barium acetylide (C2/c), Y_{Ba}, site fraction 1/8 / optB88-vdW (remark: doubtful: it includes the strain energy of another functional's geometry) / substitution energy -0.44 eV
CuTi3 (Pm-3n), neutral B_{i}, 32-atom supercell / HISS / N(E) within ~0.4 eV of E_F 0.585 states/eV per atom
Mg5La4Y (P4/mmm), (101) surface, 11.4 Å film / BLYP / E_vac − E_F 1.83 eV
CuIn2Nb (P4/mmm), Ti_{Nb}, site fraction 1/8 / DFT-HSE06 / N(E) within ~0.4 eV of E_F 0.226 states/eV per atom